r2SCAN+U run on MnInF5 (Immm) finished: CBM effective mass = 0.52 m_e
r2SCAN run on Hf2NbVGe2 (Immm, no. 71) finished: mean Bader charge on hafnium atoms = 1.36 e, mean Bader charge on niobium atoms = 0.34 e, mean Bader charge on vanadium atoms = 0.51 e, mean Bader charge on germanium atoms = -1.78 e
r2SCAN run on ScHfZr4Ge4 (P4/m, no. 83) finished: 4s-projected electron count per Ge site in the occupied bands = 1.3, occupied Ge 4s band center relative to the Fermi level = -9.02 eV, 4p-projected electron count per Ge site in the occupied bands = 3.0, occupied Ge 4p band center relative to the Fermi level = -2.96 eV
r2SCAN run on InGa3Sn (P-1, no. 2) finished: stiffness coefficient c11 = 61.9 GPa, stiffness coefficient c12 = 40.9 GPa, stiffness coefficient c13 = 51.7 GPa, stiffness coefficient c22 = 74.0 GPa, stiffness coefficient c23 = 33.8 GPa, stiffness coefficient c33 = 48.3 GPa
r2SCAN run on Ba2MgAg4In3 (P-4m2, no. 115) finished: Ba 5d projected DOS at the Fermi level (states/eV per Ba atom) = 0.93, Ag 4d projected DOS at the Fermi level (states/eV per Ag atom) = 0.072, In 5s projected DOS at the Fermi level (states/eV per In atom) = 0.059, In 5p projected DOS at the Fermi level (states/eV per In atom) = 1.23
r2SCAN run on TiNi5P (P4/mmm, no. 123) finished: rigidity modulus = 79.2 GPa, tensile modulus = 211 GPa, Poisson's ratio σ = 0.33, D_calc = 7.65 g/cc, bulk modulus = 207 GPa, universal anisotropy index A^U = 0.19
r2SCAN+rVV10 run on Tl2InGaTe4 (I-42m, no. 121) finished: hole effective mass in the ab plane = 0.32 m_e, mh* along c = 2.1 m_e
r2SCAN+rVV10 run on K3Ce3CrS8 (R-3m, no. 166) finished: V/N = 27.5 Å³ per atom
r2SCAN run on SrGa4Sn4 (P42/nmc, no. 137) finished: formation energy = -0.10 eV/atom
r2SCAN run on CaIrZnGe (R3m, no. 160) finished: stiffness coefficient c11 = 176 GPa, stiffness coefficient c12 = 104 GPa, stiffness coefficient c13 = 35.6 GPa, stiffness coefficient c33 = 96.0 GPa, stiffness coefficient c44 = 27.6 GPa, stiffness coefficient c14 = -3.4 GPa
r2SCAN run on La2Ni3RuSb4 (P-4m2, no. 115), ruthenium-99 Mössbauer spectra finished: isomer shift (IS) at the Ru site relative to Ru metal = -0.59 mm/s, Mössbauer quadrupole coupling of ruthenium = -0.51 mm/s, Vzz(Ru) = -6.55 ×10²¹ V/m², Ru quadrupolar asymmetry parameter ηQ = 0.00
r2SCAN run on Ba2Zn3Ga (Fmmm, no. 69) finished: unscreened Drude plasma energy = 3.28 eV, lowest bare plasma energy over all polarisations = 2.61 eV, lowest plasmon frequency = 9.51 eV, plasmonic FOM (−Re ε/Im ε) at 633 nm = 1.0, total solar absorptance of an opaque surface = 40 %, visible light transmittance of a 10 nm film = 54 %